Simulation summary

Crystal & Method & Result \\
\hline
4H-SiC with aluminum doping of 10^19.6 cm⁻³ for a growth temperature of 2200 °C and an anion share of 0.8 & VASP (PBEsol with hybrid band edges) & decimal logarithm of the hole number density per cubic centimetre 17.17; acceptor level E$_{A}$ 0.354 eV; thermodynamic supersaturation -0.595 eV \\
WS$_{2}$ (dopant: Nb, doping density: 10^20.28/cm³, growth: 900 °C at anion share 0) & VASP (PBEsol with hybrid band edges) & decimal logarithm of the hole number density per cubic centimetre 19.43; thermodynamic supersaturation 0.207 eV \\